Calculated properties

We ran LAK on r²SCAN geometries on an O atom (bonded to 2 In and 1 Ga at 1.82 to 2.20 Å) in low-density non-crystalline InGaZnO4 (mass density 5.53 g/cm³) (defect-free, quenched sample 1) (remark: such values missed their lab check; a learned potential made the glass) and found that its ¹⁷O quadrupole coupling constant (C_Q) is 4.28 MHz.